DFT results

| Formula | Symmetry | System | Method | Result |
|---|---|---|---|---|
| La2FeC2 | Pnma | - | DFT-r2SCAN | band centre from the Fermi level (filled shells, C 2p) -3.17 eV |
| SnSbO4 | Cmmm | - | DFT-r2SCAN | bulk modulus 186 GPa |
| LaYNi4 | F-43m | - | DFT-r2SCAN | unscreened plasma energy of free electrons 2.90 eV; lowest plasmon 12.89 eV; sunlight absorbed by an opaque piece 38 %; daylight through a 10 nm film 17 %; mean interband ε2 from 800 to 2500 nm 55 |
| SrAgIn | Imm2 | - | DFT-r2SCAN | states at the Fermi level 0.50 per eV per atom |
| CaPd6Ga12 | R-3m | - | DFT-r2SCAN | interband ε2 (3 eV) 13; interband ε2 (5 eV) 6.4 |
| LaCe3N4 | Cmmm | - | DFT-r2SCAN | net magnetic moment 0.2 μB/atom |
| RbCuSe4 | P212121 | - | r²SCAN+rVV10 shifted to the HSE06 gap | refractive index at 589 nm (along a) 3.57; refractive index at 589 nm (along b) 3.41; refractive index at 589 nm (along c) 2.74 |
| Ca13Sc6F43 | R3 | - | DFT-HSE06 | sizes of the largest moments within atomic spheres (Sc) 0.13 μB |
| La3Pt2Cu2Si4 | Immm | - | DFT-r2SCAN | reflectance (450 nm) 40 %; reflectance (550 nm) 42 %; reflectance (633 nm) 43 %; reflectance (650 nm) 43 % |
| CaYGa | Cmcm | - | DFT-r2SCAN | field gradient Vzz (Ca) -1.53 ×10²¹ V/m²; field gradient's asymmetry (Ca) 0.97; quadrupole coupling size (Ca) 1.51 MHz; highest NQR line (Ca) 0.291 MHz; field gradient Vzz (Y) 4.87 ×10²¹ V/m²; field gradient's asymmetry (Y) 0.54 |
| SrCaCuSi3 | Fmmm | - | DFT-r2SCAN | interband ε2 (0.5 eV) 12; interband ε2 (0.75 eV) 16; interband ε2 (1 eV) 19; interband ε2 (1.25 eV) 8.5; interband ε2 (1.5 eV) 8.9; interband ε2 (2 eV) 14 |
| Ti2Cr4Si5 | Ibam | - | DFT-r2SCAN | bulk modulus 160 GPa |
| Ni4CuGa3 | P4/mmm | - | DFT-r2SCAN | formation energy -0.3 eV/atom |
| BaSrGdSbO6 | P-1 | - | DFT-r2SCAN | formation energy -2.9 eV/atom |
| Cs2SeI2Br4 | I4/mmm | - | r²SCAN+rVV10 | electron mass (along c) 0.031 m_e |
| Ti3RuTe6 | R-3 | - | DFT-r2SCAN | volume 24 Å³/atom |
| Na2CdUTe4 | P2/m | - | r²SCAN+rVV10 | electron density of states mass 6.8 m_e; effective density of conduction states at 300 K 4.4e+20 per cm³; distance to the next conduction band of its spin 0.09 eV; hole mass 2.6 m_e; hole density of states mass 4.1 m_e; effective density of valence states at 300 K 2.1e+20 per cm³ |
| Ti6CoNi5 | C2/m | - | DFT-r2SCAN | mean Bader basin volume (Ti) 10.2 Å³; mean Bader basin volume (Co) 16.7 Å³; mean Bader basin volume (Ni) 16.5 Å³ |
| Ti8C5O3 | R-3m | - | DFT-r2SCAN | absorption of a small sphere in water (400 to 700 nm) 21 μm²/μm³; absorption of a small sphere in water (700 to 1350 nm) 8.4 μm²/μm³ |
| Co3W(PO4)6 | P1 | - | r²SCAN+U | states at the Fermi level per eV per atom of its element (Co 3d) 0.11; states at the Fermi level per eV per atom of its element (W 5d) 0.009; states at the Fermi level per eV per atom of its element (P 3p) 0.004; states at the Fermi level per eV per atom of its element (O 2p) 0.24 |
| Y3Rh2PtZn3 | P-62m | - | DFT-r2SCAN | states at the Fermi level per eV per atom of its element (Y 4d) 0.81; states at the Fermi level per eV per atom of its element (Rh 4d) 0.39; states at the Fermi level per eV per atom of its element (Pt 5d) 0.15; states at the Fermi level per eV per atom of its element (Zn 3d) 0.011 |
| V3Rh3Ir2 | Immm | 193Ir Mössbauer spectroscopy | DFT-r2SCAN | isomer shift against Ir metal (Ir) 1.10 mm/s |
| Sr2NiPtIn4 | Amm2 | - | DFT-r2SCAN | states at Fermi level with spin-orbit coupling 0.43 per eV per atom |
| Nb2Fe3Al | P6_3/mmc | - | DFT-r2SCAN | colour CIELAB (L*) 80; colour CIELAB (a*) 0.00; colour CIELAB (b*) 0.00; colour CIELAB (C*) 0.00 |